Computed values

According to DFT (r2SCAN), rhombohedral Ti4V9 (R-3m, #166) has a density of electronic states at ε_F of 1.55 per eV per atom.
According to DFT (r2SCAN), cubic ScAuZn2 (F-43m, #216) has an E_form of -0.5 eV atom⁻¹.